According to SCAN+rVV10, 3R-TaSe₂ has an electronic density of states near the Fermi level (within about 0.4 eV) of 0.627 states/eV per atom.
At the M06-SX level, Mn in Im3̄m shows an electronic density of states near the Fermi level (within about 0.4 eV) of 0.735 states/eV per atom.
At the LDA level, Hf3Si in Pm-3n shows an electronic density of states near the Fermi level (within about 0.4 eV) of 1.087 states/eV per atom.
According to GGA-PBEsol, BaPt2Cu2Au in Cccm has an electronic density of states near the Fermi level (within about 0.4 eV) of 0.438 states/eV per atom.
At the r²SCAN level, AuF₂ in Immm shows an electronic density of states near the Fermi level (within about 0.4 eV) of 0.303 states/eV per atom.
At the HSE level, Ca2Pd4SnGeSi2 in P4mm (1 + 1 superlattice) shows an electronic density of states near the Fermi level (within about 0.4 eV) of 0.392 states/eV per atom.
According to LAK, K₂Ga₂O₂TeS in Pmm2 (1:1 superlattice) (remark: doubtful: the k-mesh, or the interpolation on it, may be too coarse) has an electronic density of states near the Fermi level (within about 0.4 eV) of 0.142 states/eV per atom.
At the r²SCAN level, Hf₆CN in P312 shows an electronic density of states near the Fermi level (within about 0.4 eV) of 0.598 states/eV per atom.
According to HISS, GdErB3C2 in Amm2 (1 + 1 superlattice) has an electronic density of states near the Fermi level (within about 0.4 eV) of 0.203 states/eV per atom, a spin polarization near EF of 9.86 % and a largest local magnetic moment (spin contribution) of 6.976 μ_B.
According to r²SCAN+rVV10, Sr₂La₂CoRh in C2/m (2:2 superlattice) has an electronic density of states near the Fermi level (within about 0.4 eV) of 0.929 states/eV per atom.
According to r²SCAN-L, CoNiSi in Pnma has an electronic density of states near the Fermi level (within about 0.4 eV) of 0.800 states/eV per atom.
According to r²SCAN, YZrCoNiAl in Pmm2 (1 + 1 superlattice) has an electronic density of states near the Fermi level (within about 0.4 eV) of 0.878 states/eV per atom.
According to r²SCAN, CaRhO in P4₂/mmc has an electronic density of states near the Fermi level (within about 0.4 eV) of 0.650 states/eV per atom.
According to GGA-PBEsol, Ti₂Nb₂MoCo₃ in P4/mmm (4:4 superlattice) has an electronic density of states near the Fermi level (within about 0.4 eV) of 1.028 states/eV per atom, a spin polarization near EF of 2.33 % and a largest local magnetic moment (spin contribution) of 1.366 μ_B.
According to HSE, CoNi₄Ir₇ in Cmmm has an electronic density of states near the Fermi level (within about 0.4 eV) of 0.869 states/eV per atom.
At the GGA-PBEsol level, CoNiAu₂Cu₂In₂ in P4̄m2 (1:1 superlattice) (remark: not the ground state) shows an electronic density of states near the Fermi level (within about 0.4 eV) of 0.550 states/eV per atom, a spin polarization near EF of -17.22 % and a largest local magnetic moment (spin contribution) of 0.546 μ_B.
According to r²SCAN, HfTiCo₂Pd₂In₂ in P4/nmm (2:2 superlattice) has an electronic density of states near the Fermi level (within about 0.4 eV) of 0.500 states/eV per atom, a spin polarization near EF of 6.96 % and a largest local magnetic moment (spin contribution) of 1.286 μ_B.
At the rVV10 level, Hf₂AuAl in I4/mmm shows an electronic density of states near the Fermi level (within about 0.4 eV) of 0.831 states/eV per atom.
At the r²SCAN-L level, beta-MoGe₂ shows an electronic density of states near the Fermi level (within about 0.4 eV) of 0.246 states/eV per atom.
At the r²SCAN level, Co2NiPdSi4 in P1 (1 + 1 superlattice) shows an electronic density of states near the Fermi level (within about 0.4 eV) of 0.351 states/eV per atom.
According to GGA-PBEsol, orthorhombic MnNiSi has an electronic density of states near the Fermi level (within about 0.4 eV) of 0.504 states/eV per atom, a spin polarization near EF of -42.79 % and a largest local magnetic moment (spin contribution) of 2.593 μ_B.
At the OFR2 level, Ti₄Sn₂CP in P6̄m2 (2:2 superlattice) shows an electronic density of states near the Fermi level (within about 0.4 eV) of 0.605 states/eV per atom.
According to GGA-PBEsol, AlYAg₂ in Fm3̄m has an electronic density of states near the Fermi level (within about 0.4 eV) of 0.402 states/eV per atom.
According to HSE, MgCdSc4O2 in R-3m (1 + 1 superlattice) has an electronic density of states near the Fermi level (within about 0.4 eV) of 0.449 states/eV per atom.
According to BEEF-vdW, La₂ZrTiSiGe in P222 (2:2 superlattice) has an electronic density of states near the Fermi level (within about 0.4 eV) of 1.271 states/eV per atom.
According to HSE, AlSb in P6₃/mmc has an electronic density of states near the Fermi level (within about 0.4 eV) of 0.279 states/eV per atom.
According to r²SCAN+rVV10, TiNi2SiGe in I4mm (1 + 1 superlattice) has an electronic density of states near the Fermi level (within about 0.4 eV) of 0.686 states/eV per atom.
At the GGA-PBEsol level, Ti₂CoRhCu₂ in Amm2 (1:1 superlattice) shows an electronic density of states near the Fermi level (within about 0.4 eV) of 0.512 states/eV per atom.
At the r²SCAN+SOC level, Zr8TeSe2S in Cm (1 + 1 superlattice) shows an electronic density of states near the Fermi level (within about 0.4 eV) of 0.525 states/eV per atom.
At the rVV10 level, Cr3Si-type Mo₃Si shows an electronic density of states near the Fermi level (within about 0.4 eV) of 0.491 states/eV per atom.
At the MS-B86bl level, WRu3Al2 in Cmmm shows an electronic density of states near the Fermi level (within about 0.4 eV) of 0.252 states/eV per atom.
At the r²SCAN level, La₂Ni₄InPb in Pmm2 (1:1 superlattice) shows an electronic density of states near the Fermi level (within about 0.4 eV) of 0.690 states/eV per atom.